Calculated properties

[HSE06 hybrid DFT] 4H-SiC (P63mc), Mn on Si's site, 4H polytype, charge -2, spin 5/2, on the hexagonal site of Si, about C3v symmetry, nucleus: C with 3 Si at 1.81 to 1.82 Å and 1 Mn at 2.07 Å, 2.07 Å from the atom with the most spin: carbon-13 contact hyperfine coupling = -5.00 MHz, dipolar ¹³C hyperfine coupling constant T (A∥ = a_iso + 2T) = 0.94 MHz, spin density integrated over the atom's Voronoi cell = 0.034 electrons, s-orbital spin population in the atom's PAW sphere = -0.004 electrons, atomic p spin population ρp (PAW sphere) = -0.012 electrons